Simulation summary

According to DFT (PBEsol), Ba₁₅MnHf₁₆O₄₈ (barium manganese hafnium oxide) (space group No. 107) has a bulk modulus of 161 GPa.